Computed values

Task: estimate the DFT-PBEsol result for a (10-10)-oriented film of MoPd5 (film thickness ca. 8 Å, Miller–Bravais indices {11-20} in the underlying hexagonal lattice).
Answer: density of states N(E) averaged over approximately E_F ± 0.2 eV 1.051 states/eV per atom

Task: estimate the PET-OMat-S (machine-learned potential) result for orthorhombic AgSn2Se3 [#71].
Answer: incompressibility 53 GPa

Q: What does HISS give for the (110) surface of Ni2AgCuIn8 [P422] (13.9 Å film)?
A: The E_vac − E_F is 4.58 eV.

Q: What does PBEsol+DMFT give for ZrFe5Ga7 [C2]?
A: The largest lasting magnetic moment of any d shell in the paramagnetic regime is 1.690 μB and the maximum equal-time d-shell moment is 2.272 μB.

Q: What does DFT-r2SCAN give for tetragonal CaMgLa2 [#99]?
A: The density of states N(E) averaged over approximately E_F ± 0.4 eV is 1.160 states/eV per atom.

Task: estimate the r2SCAN+D4 result for the (100) facet of tetragonal ordered ZnS0.2Se0.4Te0.4 [#119] (8.2 Å thick layer).
Answer: E_vac − E_CBM 3.41 eV

Q: What does optB88-vdW give for Rb5KAsBi [P3m1] (remark: doubtful: it includes the strain energy of another functional's geometry)?
A: The mixing energy relative to K6AsBi and Rb6AsBi in the P-6m2 structure is 6.913 meV per atom.

Task: estimate the DFT-HSE06 result for a (001)-oriented film of Pd3AuSn (about 9 Å thick, orientation given in the ordered crystal's axes, with indium in place of the outermost tin).
Answer: density of states N(E) averaged over approximately E_F ± 0.2 eV 0.281 states/eV per atom

Q: What does DFT-HSE06 give for the (11-20) facet of trigonal Ti3VC2P2 [#156] (6.2 Å thick layer)?
A: The E_vac − E_F is 4.21 eV.

Q: What does DFT-r2SCAN give for the (010) surface of VCr2 [Cmcm] (6.1 Å film)?
A: The average distance from each atom to its closest neighbor is 2.382 Å, the distance between the top and bottom atomic planes of the slab is 4.083 Å and the shortest nearest-neighbor distance is 2.332 Å.

Task: estimate the vdW-DF2 result for a (11-20)-oriented film of TiZnGa (around 8 angstroms thick, outermost gallium swapped out for lead).
Answer: E_vac − E_F 4.50 eV

Q: What does DFT-HSE06 give for the (11-20) facet of hexagonal TaCrB4 [#191] (7.6 Å thick layer)?
A: The calculated E_g is 0.00 eV.

Task: estimate the PET-MAD-S 1.6 (machine-learned potential) result for a neutral vanadium-on-W antisite in rhombohedral Zr2V3W [#166] (24-atom cell, μ_i = μ_i(pure element)).
Answer: E_f 0.46 eV

Q: What does HSEsol give for the (010) facet of monoclinic Cs2In2As2O [#12] (10.8 Å thick layer)?
A: The E_vac − E_CBM is 2.73 eV.

Task: estimate the DFT (LDA) result for Co substituting for Al in Ta2AlC MAX phase [#194] (1 of 8 replaced) (remark: doubtful: it includes the strain energy of another functional's geometry).
Answer: substitution energy E_sub 1.65 eV

Task: estimate the DFT-HSE06 result for the (010) facet of orthorhombic Al5NP3As [#44] (7.5 Å thick layer).
Answer: calculated E_g^dir 1.796 eV

Task: estimate the PET-OMat-S (machine-learned potential) result for the (100) facet of monoclinic Mg8In3 [#12] (9.6 Å thick layer).
Answer: E_surf 0.63 J/m²

Task: estimate the DFT-PBEsol result for the (001) facet of orthorhombic ScTi3 [#63] (9.3 Å thick layer).
Answer: density of states N(E) averaged over approximately E_F ± 0.2 eV 1.487 states/eV per atom

Q: What does DFT-r2SCAN give for Li substituting for Ga in Ti2GaC MAX phase [P63/mmc] (1 in 8)?
A: The density of states N(E) averaged over approximately E_F ± 0.4 eV is 0.460 states/eV per atom.

Q: What does HISS give for Cd substituting for Ag in cubic CrAg3Se4 [#215] (16.7% Cd doping)?
A: The net spin magnetisation per cell is 3.108 μB and the maximum atom-resolved spin moment is 2.845 μB.

Task: estimate the r2SCAN+rVV10 result for the (100) facet of tetragonal Mg2Si (dimagnesium silicide) [#129] (4.1 Å thick layer).
Answer: E_vac − E_F 3.12 eV

Task: estimate the DFT-r2SCAN result for the (100) facet of tetragonal Sc2MnGe2 [#127] (6.5 Å thick layer) (remark: not the ground state).
Answer: average distance from each atom to its closest neighbor 2.657 Å, distance between the top and bottom atomic planes of the slab 5.460 Å and shortest nearest-neighbor distance 2.556 Å

Q: What does r2SCAN+SOC give for a neutral Pd self-interstitial in tetragonal CaSc2Pd2 [#127] (30 atoms per supercell)?
A: The density of states N(E) averaged over approximately E_F ± 0.4 eV is 0.734 states/eV per atom.

Q: What does DFT-PBEsol give for hexagonal V2ZnN [#194] (remark: without LO-TO splitting)?
A: The maximum zone-center phonon frequency (no LO-TO splitting) is 672 cm⁻¹.